compound & space group & method & slope of ln(magnetic moment) vs. ln(volume) & bulk modulus of elasticity [GPa] \\
\hline
AgMn4Se8 & F-43m & r²SCAN & 0.67 & 48.7 \\
Ti6NbZn & P4/mmm & r²SCAN & 4.91 & 100 \\
La3NiAg & C2/m & r²SCAN & 1.41 & 37.6 \\
double perovskite bismuth nickel manganese oxide & #14 & r²SCAN+U & 0.23 & 134 \\
CrFe4Pt & #216 & r²SCAN & 0.71 & 162 \\
Y2FeAlC & #123 & r²SCAN & 1.07 & 91.6 \\
V4Mn5Ga & #123 & r²SCAN & 1.37 & 89.3 \\
LaFe2P2 & #139 & r²SCAN & 1.35 & 93.7 \\
CsFePO4·6H2O & #44 & r²SCAN+U & 0.00 & 42.9 \\
HfFe3Ge2 & #194 & r²SCAN & 1.16 & 137 \\
V7S12 & C2/m & r²SCAN+rVV10 & 2.10 & 54.6 \\
VFe2AlB4 & Pmmm & r²SCAN & 1.45 & 239 \\